* Li8N2Se in I41md: r2SCAN (remark: without LO-TO splitting) highest optical phonon frequency at Γ 698 1/cm
* SnBa2CsS4Cl in I4/mcm: r2SCAN+rVV10 (remark: without LO-TO splitting) highest optical phonon frequency at Γ 384 1/cm
* IrAgF7 in Pnma: r2SCAN (remark: has imaginary modes; without LO-TO splitting) highest optical phonon frequency at Γ 709 1/cm
* Mg3PN in R-3c: r2SCAN (remark: has imaginary modes; without LO-TO splitting) highest optical phonon frequency at Γ 562 1/cm
* CaNi2FeP3O12 in Imma: r2SCAN+U (remark: without LO-TO splitting) highest optical phonon frequency at Γ 1116 1/cm
* WAlYO6 in P-31c: r2SCAN (remark: without LO-TO splitting) highest optical phonon frequency at Γ 826 1/cm
* RhZnCuO4 in Imma: r2SCAN (remark: without LO-TO splitting) highest optical phonon frequency at Γ 637 1/cm
* ordered AlSb0.5As0.5 in I-42d: r2SCAN+rVV10 (remark: without LO-TO splitting) highest optical phonon frequency at Γ 369 1/cm
* CoPrSi in P4/nmm: r2SCAN+rVV10 (remark: without LO-TO splitting) highest optical phonon frequency at Γ 358 1/cm
* GaAl3N4 in Pmn21: r2SCAN (remark: without LO-TO splitting) highest optical phonon frequency at Γ 766 1/cm
* Sc2S3 in Pnma: r2SCAN (remark: without LO-TO splitting) highest optical phonon frequency at Γ 373 1/cm
* MgLa2Te4 in I-42d: r2SCAN+rVV10 (remark: has imaginary modes; without LO-TO splitting) highest optical phonon frequency at Γ 188 1/cm